Simulation summary

wurtzite AlN(0001) slab between two RhAl(110) contacts held at equal potential, 8 cation planes thick, CsCl-type RhAl strained to fit the film, abrupt single-domain model, polarized from bottom to top, with one N moved from the film's outermost layer into the electrode at the top interface, one per 83 Å², neutral cell by PBEsol on r²SCAN+rVV10 geometries (remark: not checked against measurements; the electrode is strained by up to 6.4%) => energy cost of moving the N atom from the film into the electrode 4.04 eV